Simulation summary

Task: estimate the r²SCAN-D4//ωB97X-D3(BJ) result for electron-impact cracking of Te(SiH3)Cl gas to Te(SiH3)⁺ + Cl + 2e⁻ (remark: not checked against measurements).
Answer: thermochemical threshold at 0 K 11.03 eV

Q: What does DD-PBE0 on HSE06 geometries give for a Cu atom occupying a Si lattice site in disilicon dinitride oxide (Si2N2O) [Cmc2_1] (charge -1, spin 1, about C1 symmetry, nucleus: Cu with 1 O at 1.82 Å and 3 N at 1.87 to 1.91 Å, part of the defect and with the most spin)?
A: The atomic spin population (Voronoi partitioning) is 1.032 electrons.

Task: estimate the HSE06-D3(BJ)//r²SCAN+rVV10 result for the etch step (*Ge)3GeH + HF(g) + NH3(g) → (*Ge)3GeF + H2(g) + NH3(g) (HF replacing H, with NH3 as the proton's relay) on H/Ge(111) at a coverage of one H on every top-layer Ge atom (1.25 nm² cell) (remark: r2SCAN+rVV10 missed its lab check on barriers).
Answer: E(TS) − E(adsorbed reactants) 1.38 eV, E_TS (relative to separated reactants) 0.56 eV and E_a,rev (from adsorbed products) 1.08 eV

Task: estimate the HSE06 result for oxygen interstitial close to the amorphous HfO2/amorphous In3GaZn2O8 interface (0.9 Å into the amorphous HfO2 from interface 1, bonded to 2 Hf + 1 O at charge +1, bonded to 1 Hf + 1 In + 1 Zn at charge -2) (remark: one site in one model; this method missed its lab check).
Answer: isotropic O-17 hyperfine coupling constant of the atom with the largest spin density, charge state +1 -52.8 MHz